DFT results

rhombohedral MoS2(0001) on hexagonal BN(0001)
functional: r²SCAN+rVV10
work of separation per unit area: 0.341 J m⁻²
minimum interfacial distance: 3.37 angstrom
dipole-induced potential shift at the interface: 0.238 eV

cubic AgBr(100)/orthorhombic SrSnO3(010) heterojunction
functional: r²SCAN+rVV10 with HSE06 band edges
valence band offset (AgBr relative to SrSnO3): 1.55 eV
conduction band offset (AgBr relative to SrSnO3): -0.0834 eV

cubic VN(100) on monoclinic ZrS3(001)
functional: r²SCAN+rVV10
remark: this method failed a lab check: work of separation
work of separation per unit area: 0.584 J m⁻²

defect chalcopyrite ZnAl2Te4(100) on cubic Si(100)
functional: r²SCAN+rVV10
minimum interfacial distance: 2.38 angstrom
dipole-induced potential shift at the interface: 0.558 eV